Al1 N1 Y3 (Pm3̄m); r2SCAN meta-GGA; near-Fermi-level density of states (DOS, window half-width ≈ 0.2 eV) 0.397 states/eV per atom; modulus of rigidity (Hill average) 72.27 GPa; Young's modulus (Voigt–Reuss–Hill average) 172.4 GPa; C11 194.2 GPa; C12 43.41 GPa; C44 70.27 GPa
LaCu2Au (P4/mmm); DFT (PBEsol); near-Fermi-level density of states (DOS, window half-width ≈ 0.2 eV) 0.615 states/eV per atom; average vF 4.684 10⁵ m/s; modulus of rigidity (Hill average) 7.12 GPa; Young's modulus (Voigt–Reuss–Hill average) 20.73 GPa; C11 103.5 GPa; C12 89.16 GPa
Cr3 Fe1 Mo2 (R3̄m); SCAN; near-Fermi-level density of states (DOS, window half-width ≈ 0.2 eV) 1.294 states/eV per atom
Pt1 Se1 (R3m), +1% (0001) biaxial strain; r2SCAN+SOC; near-Fermi-level density of states (DOS, window half-width ≈ 0.2 eV) 0.449 states/eV per atom; strain energy 2.209 meV per atom; average in-plane normal stress (+ tensile, − compressive) 1.788 GPa
HfRu2Si2 (I4/mmm); SCAN; near-Fermi-level density of states (DOS, window half-width ≈ 0.2 eV) 0.302 states/eV per atom
P2 W1 (Cmc2₁), +1% (100) biaxial strain; WC; near-Fermi-level density of states (DOS, window half-width ≈ 0.2 eV) 0.179 states/eV per atom
Al2 B3 N4 Sb1 (Imm2); LAK; near-Fermi-level density of states (DOS, window half-width ≈ 0.2 eV) 0.096 states/eV per atom
As1 B1 Ga1 N1 (Pmc2₁); BEEF-vdW; near-Fermi-level density of states (DOS, window half-width ≈ 0.2 eV) 0.072 states/eV per atom
Co3 Pt1 Si4 (R3); DFT-LDA; near-Fermi-level density of states (DOS, window half-width ≈ 0.2 eV) 0.436 states/eV per atom
BaPdAu2 (R-3m); r2SCAN meta-GGA; near-Fermi-level density of states (DOS, window half-width ≈ 0.2 eV) 0.509 states/eV per atom; average vF 5.868 10⁵ m/s; ħω_p (directional average) 5.179 eV; in-plane Drude plasma frequency 6.063 eV; Drude plasma energy ħω_p along the c axis 2.632 eV; orientation-averaged ρλ product 13.96 10⁻¹⁶ Ω m²
Al2 N2 Nb1 Ti3 (P3m1); r2SCAN+SOC; near-Fermi-level density of states (DOS, window half-width ≈ 0.2 eV) 0.443 states/eV per atom
Ba1 Bi1 (C2/m); HSE06 hybrid DFT; near-Fermi-level density of states (DOS, window half-width ≈ 0.2 eV) 0.141 states/eV per atom
Cu2 Sb1 Sn1 (R3̄m); DFT-LDA; near-Fermi-level density of states (DOS, window half-width ≈ 0.2 eV) 0.443 states/eV per atom; average vF 10.56 10⁵ m/s
C1 V1 (Cmcm); WC; near-Fermi-level density of states (DOS, window half-width ≈ 0.2 eV) 0.505 states/eV per atom; average vF 4.579 10⁵ m/s
Cr3 Mo1 Nb2 (R3̄m), +1% (0001) biaxial strain; MN15-L; near-Fermi-level density of states (DOS, window half-width ≈ 0.2 eV) 1.174 states/eV per atom
Ag1 Cl6 K1 Sb1 (C2); r2SCAN+SOC (remark: doubtful: the average over energy may be far from the value at the Fermi level itself, and can even change the other way); near-Fermi-level density of states (DOS, window half-width ≈ 0.2 eV) 0.600 states/eV per atom